| crystal | space group | method | volume per atom [Å³ per atom] |
|---|---|---|---|
| Au1 O6 Sb2 | P2$_1$/c | DFT (r2SCAN) | 12.3 |